First-principles data

| compound | space group | method | remark | ΔE_f [eV per atom] | lab value |
|---|---|---|---|---|---|
| SiO2 (silica) | C2/m | PBEsol | - | -2.71 | SiO2 (α-quartz, P3121): formation enthalpy = -217 kcal/mol (298 K) |
| PtMoSe4 | P2/m | PET-MAD-S 1.6 (machine-learned potential) | doubtful: it includes the strain energy of another functional's geometry | -0.35 | - |
| B3Al3PSb5 | P3m1 | LDA | - | 0.20 | - |
| Ruddlesden-Popper La2CoO4 | I4/mmm | vdW-DF2 | doubtful: it includes the strain energy of another functional's geometry | -2.91 | - |
| Ru2MoGe2Si4 | Cm | PBEsol | - | -0.34 | - |
| MoRh9 | P-6m2 | r2SCAN | - | -0.01 | - |
| SbNbS4 | P3m1 | SCAN | doubtful: it includes the strain energy of another functional's geometry | -0.56 | - |
| YScTa2O8 | Cm | PBEsol | - | -3.19 | - |
| ordered CuTe0.5Se0.5 | P-6m2 | PBEsol | - | -0.02 | - |
| CdMgPt4 | P-6 | LAK | doubtful: it includes the strain energy of another functional's geometry | -0.39 | - |
| La4As3 | I-43d | PBEsol | - | -1.35 | - |
| InGaAl2N4 | P3m1 | PBEsol | - | -0.84 | - |
| PbAl2TiO6 | Imm2 | MACE-MPA-0+D3(BJ) (machine-learned potential) | - | -2.67 | - |
| RuPd2NiGe4 | Pm | MACE-MPA-0 (machine-learned potential) | - | -0.35 | - |
| NbP4 | P4/mmm | MACE-MPA-0 (machine-learned potential) | - | -0.32 | - |
| LaYAl2O6 | P4/mmm | r2SCAN | - | -3.57 | - |
| Ca2Zr2Se3Te3 | Amm2 | PET-OMat-S (machine-learned potential) | - | -1.16 | - |
| IrCo2Ni | P-6m2 | PBEsol | - | 0.08 | - |
| ZrW3Si8 | Amm2 | MS2 | doubtful: it includes the strain energy of another functional's geometry | 0.04 | - |
| Al2Co | I4/mmm | MACE-MPA-0 (machine-learned potential) | - | -0.42 | - |
| InGaAl2Sb4 | Cm | PET-MAD-S 1.6 (machine-learned potential) | - | -0.24 | - |
| Zr3N4 (zirconium(IV) nitride) | I-43d | r2SCAN+D3(BJ)-ATM | - | -1.61 | - |
| Na2SnSe3 | P-1 | PBEsol | - | -0.73 | - |
| TlGaSeTe | Amm2 | PBE | - | -0.46 | - |